The etch step *NH + HBr(g) → Br (on 1 Al) + *NH-H (HBr splitting its H-Br bond) on AlN(10-10), with one F on each top Al and one H on each top N (0.93 nm² cell) was studied in r2SCAN+rVV10 (remark: charges from the smooth valence density), where its transition-state Bader charge q of the reacting aluminum atom equals 2.44 e, its transition-state Bader charge q of the reacting nitrogen atom equals -1.93 e, its transition-state Bader charge q of the reacting bromine atom equals -0.61 e and its transition-state Bader charge q of the reacting hydrogen atom equals 0.41 e.
The reaction [C5H9O2]* + MoO2Cl2 → Cl* + [C5H9O2]MoO2Cl* at a full inhibitor layer of pivalic acid (bound by tBuCOOH + OH* → C5H9O2* + H2O; 3.6 per nm²) on amorphous Al2O3 surface with an OH density of 7.2 nm⁻² (1.11 nm² surface unit cell) was studied in r2SCAN+rVV10 (remark: an unconfirmed saddle; one patch of a glass that a learned potential made; the slab has a lower form), where its transition-state Bader charge of the reacting Al atom equals 2.58 e, its transition-state Bader charge of the reacting O atom equals -1.38 e, its transition-state Bader charge of the reacting Mo atom equals 2.46 e and its transition-state Bader charge of the reacting Cl atom equals -0.46 e.
Within r2SCAN+rVV10, the reaction O-AlMe(OiPr)* + H2O + H2O → O-Al(OH)(OiPr)* + CH4 + H2O (co-reactant's ligand exchange; following O-H* + AlMe2(OiPr) → O-AlMe(OiPr)* + CH4; the grafted Al is bonded to one O and one OH of the surface) on α-cristobalite SiO2(101) with single silanols (one OH per surface Si) at 4.9 per nm² (surface cell area 1.63 nm²) is found to have a transition-state Bader charge of the reacting Al atom of 2.55 e and a transition-state Bader charge of the reacting C atom of -0.72 e.
The reaction AlMe2(OiPr) → AlMe(OiPr)* + Me* (AlMe2(OiPr) = isopropoxodimethylaluminium) at a full inhibitor layer of acetylacetone (enol) (bound by Hacac → C5H7O2* + ½ H2; 2.5 per nm²) on bare (0001) face of ruthenium (1.57 nm² surface unit cell) was studied in r2SCAN+rVV10 (remark: the inhibitors move aside, over an unknown barrier), where its transition-state Bader charge of the reacting Al atom equals 2.22 e and its transition-state Bader charge of the reacting C atom equals -0.40 e.